Calculated properties

Crystal, System, Theory, Remark, Result
the aqueous equilibrium [Ni(H2PO4)2(H2O)4] + H2PO4⁻ ⇌ [Ni(H2PO4)3(H2O)3]⁻ + H2O, "ligand, in any protonation state: phosphate", ωB97M-V/SMD//B3LYP-D4 with no outer waters, this method missed its lab check; the method's mean absolute error on like measurements is 9.3 log units, log10 of the stability constant at 25 °C 3.7; standard Gibbs energy of reaction (Δ_rG°) at 25 °C -20.8 kJ/mol
aqueous equilibrium [Ce(H2O)9]⁴⁺ + C6H5O7³⁻ ⇌ [Ce(C6H5O7)(H2O)5]⁺ + 4 H2O, "ligand, in any protonation state: citrate", r²SCAN-D4/SMD//B3LYP-D4 with no outer waters, the same calculation in ωB97M-V/SMD missed its lab check; the method's mean absolute error on like measurements is 10.1 log units, log10 of the stability constant at 25 °C 44.8
[Zn(H₂O)₆]²⁺ + C₇H₄O₃²⁻ = [Zn(C₇H₄O₃)(H₂O)₄] + 2 H₂O (aqueous), "ligand, in any protonation state: salicylate", r²SCAN-D4/SMD//B3LYP-D4 with 12 explicit outer waters, the same calculation in ωB97M-V/SMD missed its lab check; the method's mean absolute error on like measurements is 2.9 log units; a structure keeps a stray imaginary mode, log10 of the stability constant at 25 °C 8.9
aqueous complexation reaction [Fe(H₂O)₆]³⁺ + C₉H₆NO⁻ = [Fe(C₉H₆NO)(H₂O)₄]²⁺ + 2 H₂O, "ligand, in any protonation state: 8-hydroxyquinolinate", ωB97M-V/SMD//B3LYP-D4 with 12 explicit outer waters, "this method missed its lab check; the method's mean absolute error on like measurements is 2.5 log units; a ligand is largely a radical, so the oxidation state is only formal", log10 of the stability constant at 25 °C 12.8; standard Gibbs energy of reaction (Δ_rG°) at 25 °C -73.2 kJ/mol
the aqueous equilibrium [Fe(C3H4N2)(H2O)5]²⁺ + C3H4N2 ⇌ [Fe(C3H4N2)2(H2O)4]²⁺ + H2O, "ligand, in any protonation state: imidazole", ωB97M-V/SMD//B3LYP-D4 with no outer waters, this method missed its lab check; the method's mean absolute error on like measurements is 9.3 log units, log10 of the stability constant at 25 °C 2.5; standard Gibbs energy of reaction (Δ_rG°) at 25 °C -14.1 kJ/mol
[Fe(H₂O)₆]^3+ + C₇H₆N₂ <=> [Fe(C₇H₆N₂)(H₂O)₅]^3+ + H₂O (aqueous), "ligand, in any protonation state: benzimidazole", PBE0-D3(BJ)/SMD//B3LYP-D4 with no outer waters, the same calculation in ωB97M-V/SMD missed its lab check; the method's mean absolute error on like measurements is 10.0 log units, log10 of the stability constant at 25 °C 5.8
[Ir(H₂O)₆]³⁺(aq) + CH₂N₅⁻(aq) ⇌ [Ir(CH₃N₅)(OH)(H₂O)₄]²⁺(aq) + H₂O, "ligand, in any protonation state: 5-aminotetrazolate", ωB97M-V/SMD//B3LYP-D4 with 12 explicit outer waters plus a DLPNO-CCSD(T) correction found without them, the same calculation in ωB97M-V/SMD missed its lab check; the method's mean absolute error on like measurements is 2.3 log units; a structure keeps a stray imaginary mode, log10 of the stability constant at 25 °C 11.2
the aqueous equilibrium [Fe(C2H8N2)2(H2O)2]³⁺ + C2H8N2 ⇌ [Fe(C2H8N2)3]³⁺ + 2 H2O, "ligand, in any protonation state: ethylenediamine", PBE0-D3(BJ)/SMD//B3LYP-D4 with 12 explicit outer waters, the same calculation in ωB97M-V/SMD missed its lab check; the method's mean absolute error on like measurements is 3.3 log units; a structure keeps a stray imaginary mode, log10 of the stability constant at 25 °C 12.6
complex-formation step [Pt(C₂H₃O₂)(H₂O)₃]⁺ + C₂H₃O₂⁻ → [Pt(C₂H₃O₂)₂(H₂O)₂] + H₂O in aqueous medium, "ligand, in any protonation state: acetate", PBE0-D3(BJ)/SMD//B3LYP-D4 with 12 explicit outer waters, the same calculation in ωB97M-V/SMD missed its lab check; the method's mean absolute error on like measurements is 3.3 log units, log10 of the stability constant at 25 °C 3.3
solution-phase equilibrium C₂H₄NO₂⁻ + [Y(C₂H₄NO₂)(H₂O)₆]²⁺ ⇌ [Y(C₂H₄NO₂)₂(H₂O)₄]⁺ + 2 H₂O (solvent: water), "ligand, in any protonation state: glycinate", ωB97M-V/SMD//B3LYP-D4 with 12 explicit outer waters, this method missed its lab check; the method's mean absolute error on like measurements is 2.5 log units, log10 of the stability constant at 25 °C 5.1; standard Gibbs energy of reaction (Δ_rG°) at 25 °C -29.0 kJ/mol
aqueous equilibrium [Pt(SO4)(H2O)3] + SO4²⁻ ⇌ [Pt(SO4)2(H2O)2]²⁻ + H2O, "ligand, in any protonation state: sulfate", r²SCAN-D4/SMD//B3LYP-D4 with 12 explicit outer waters, the same calculation in ωB97M-V/SMD missed its lab check; the method's mean absolute error on like measurements is 2.9 log units, log10 of the stability constant at 25 °C 2.2
[Cu(H₂O)₄]⁺(aq) + C₆H₈N₃O₂⁻(aq) ⇌ [Cu(C₆H₈N₃O₂)(H₂O)](aq) + 3 H₂O, "ligand, in any protonation state: L-histidinate", ωB97M-V/C-PCM//B3LYP-D4 with no outer waters, the same calculation in ωB97M-V/SMD missed its lab check, log10 of the stability constant at 25 °C 14.9